Pd2In3 [P-3m1, no. 164], (11-20) facet, d_slab = 4.5 Å
functional: SCAN+rVV10
remark: doubtful
density of states within about 0.2 eV of the Fermi energy: 0.428 states/eV per atom

Nb6MoRu [I4/mmm, no. 139], (100) facet, d_slab = 6.8 Å
functional: DFT-PBEsol
remark: doubtful
density of states within about 0.2 eV of the Fermi energy: 1.036 states/eV per atom

PdZn5 [P-62m, no. 189], (10-10) facet, d_slab = 16.3 Å
functional: DFT-r2SCAN
density of states within about 0.2 eV of the Fermi energy: 0.197 states/eV per atom

WC-type hafnium monosulfide, (11-20) facet, d_slab = 10.1 Å
functional: DFT-PBEsol
density of states within about 0.2 eV of the Fermi energy: 0.755 states/eV per atom

RhPd2Cu5 [I4/mmm, no. 139]
functional: MS-PBEl
density of states within about 0.2 eV of the Fermi energy: 0.912 states/eV per atom

LaMnTiGe2 [I-4m2, no. 119], (100) facet, d_slab = 8.1 Å
functional: BEEF-vdW
remark: doubtful
density of states within about 0.2 eV of the Fermi energy: 0.794 states/eV per atom
spin polarisation of the electronic states near the Fermi level: -1.20 %
maximum site-projected spin moment: 3.052 μB

anticotunnite magnesium silicide, (010) facet, d_slab = 10.4 Å
functional: DFT (LDA)
density of states within about 0.2 eV of the Fermi energy: 0.244 states/eV per atom

Lu2Pt [Pnma], (001) surface, 12.7 Å film
functional: DFT-PBEsol
density of states within about 0.2 eV of the Fermi energy: 0.974 states/eV per atom

Mg3Ir2PtIn3 [P-62m, no. 189]
functional: DFT-PBEsol
density of states within about 0.2 eV of the Fermi energy: 0.442 states/eV per atom
G_VRH: 46.62 GPa
aggregate Young's modulus Y (VRH): 123.6 GPa
elastic stiffness coefficient c11: 200.6 GPa
elastic stiffness coefficient c12: 99.23 GPa
elastic stiffness coefficient c13: 86.41 GPa

V7W2Mo2 [C2/m], (001) surface, 5.7 Å film
functional: DFT-HSE06
density of states within about 0.2 eV of the Fermi energy: 0.734 states/eV per atom

HfTiMoPd [P4mm, no. 99], (110) facet, d_slab = 6.8 Å
functional: mBEEF
density of states within about 0.2 eV of the Fermi energy: 0.941 states/eV per atom

BaAsF [Cmcm]
functional: DFT-HSE06
remark: doubtful
density of states within about 0.2 eV of the Fermi energy: 0.139 states/eV per atom